First-principles data

crystal & symmetry & theory & result \\
\hline
CaAg$_{2}$CrF$_{8}$ & P2/m, monoclinic & r2SCAN+U shifted to the HSE06 gap & n(0) 2.42; optical dielectric constant 5.85; RI at 589 nm 1.25; birefringence Δn at long wavelengths 1.725; birefringence at 589 nm 0.858; energy at which direct absorption first reaches 1 per micrometre 0.80 eV \\
BeVF$_{4}$ & Cmcm, orthorhombic & r2SCAN+U shifted to the HSE06 gap & n(0) 1.45; optical dielectric constant 2.10; RI at 589 nm 1.46; birefringence Δn at long wavelengths 0.021; birefringence at 589 nm 0.023; ν$_{d}$ 89 \\
BaSrSiO$_{4}$ & P2$_{1}$2$_{1}$2$_{1}$, orthorhombic & r2SCAN shifted to the HSE06 gap & n(0) 1.77; optical dielectric constant 3.14; RI at 589 nm 1.79; birefringence Δn at long wavelengths 0.023; birefringence at 589 nm 0.024; ν$_{d}$ 56 \\
Ga$_{2}$SnTe & I$\bar{4}$2d, tetragonal & r2SCAN+rVV10 shifted to the HSE06 gap & n(0) 3.82; optical dielectric constant 14.6; RI at 589 nm 4.39; birefringence Δn at long wavelengths 0.071; birefringence at 589 nm 0.252; energy at which direct absorption first reaches 1 per micrometre 0.81 eV \\
Rb$_{3}$TiF$_{6}$ & P$\bar{1}$, triclinic & r2SCAN+U shifted to the HSE06 gap & n(0) 1.45; optical dielectric constant 2.11; RI at 589 nm 1.46; birefringence Δn at long wavelengths 0.007; birefringence at 589 nm 0.007; ν$_{d}$ 83 \\
HfP$_{2}$S$_{8}$ & C2/m, monoclinic & r2SCAN+rVV10 shifted to the HSE06 gap & n(0) 2.41; optical dielectric constant 5.83; RI at 589 nm 2.59; birefringence Δn at long wavelengths 0.395; birefringence at 589 nm 0.467; energy at which direct absorption first reaches 1 per micrometre 2.56 eV \\
GaSnSbO$_{6}$ & P$\bar{3}$1c, trigonal & r2SCAN shifted to the HSE06 gap & n(0) 1.96; optical dielectric constant 3.86; RI at 589 nm 2.01; birefringence Δn at long wavelengths 0.054; birefringence at 589 nm 0.046; ν$_{d}$ 27 \\
BaCo(SO$_{4}$)$_{2}$ & P$\bar{1}$, triclinic & r2SCAN+U shifted to the HSE06 gap & n(0) 1.64; optical dielectric constant 2.70; RI at 589 nm 1.66; birefringence Δn at long wavelengths 0.032; birefringence at 589 nm 0.033; ν$_{d}$ 68 \\
Be$_{2}$GeCl$_{6}$ & C2/c, monoclinic & r2SCAN shifted to the HSE06 gap & n(0) 1.87; optical dielectric constant 3.51; RI at 589 nm 1.92; birefringence Δn at long wavelengths 0.053; birefringence at 589 nm 0.065; ν$_{d}$ 26 \\
RuOBr$_{2}$ & Immm, orthorhombic & r2SCAN+rVV10 shifted to the HSE06 gap & n(0) 3.44; optical dielectric constant 11.8; birefringence Δn at long wavelengths 2.098; birefringence at 589 nm 4.216; energy at which direct absorption first reaches 1 per micrometre 1.86 eV; theoretical absorption threshold measured from the band-gap energy 0.12 eV \\
Ca3Sb2 & P-3m1 & r2SCAN+rVV10 shifted to the HSE06 gap & n(0) 2.86; optical dielectric constant 8.20; RI at 589 nm 3.66; birefringence Δn at long wavelengths 0.060; birefringence at 589 nm 0.100; energy at which direct absorption first reaches 1 per micrometre 1.99 eV \\
K$_{3}$ErSc$_{2}$Te$_{6}$ & C2/m, monoclinic & r2SCAN+rVV10 shifted to the HSE06 gap & n(0) 2.57; optical dielectric constant 6.58; RI at 589 nm 2.95; birefringence Δn at long wavelengths 0.222; birefringence at 589 nm 0.463; energy at which direct absorption first reaches 1 per micrometre 2.42 eV \\